Computed values

indium aluminum arsenide In5Al2As7 in I-4m2, Ti replacing In (site 3 of 3), 1 in 10 | r2SCAN | theoretical largest spacing between adjacent energy levels near the Fermi level: 0.351 eV | theoretical HOMO-LUMO gap: 0.000 eV
sodium ruthenium hydride Na4RuH6 in R-3c, Mn replacing Ru, 1 in 4 | HSE06 (remark: doubtful) | theoretical largest spacing between adjacent energy levels near the Fermi level: 2.427 eV
AgAlSe2O8 in C2/m, Zn replacing Al, 1 in 4 | PBEsol | theoretical largest spacing between adjacent energy levels near the Fermi level: 1.462 eV | theoretical HOMO-LUMO gap: 0.000 eV
LiMnPO5 in P-1, neutral Mn vacancy (site 2 of 2), 32-atom cell | GW (G₀W₀@r2SCAN) (remark: doubtful) | theoretical largest spacing between adjacent energy levels near the Fermi level: 1.364 eV | theoretical HOMO-LUMO gap: 1.364 eV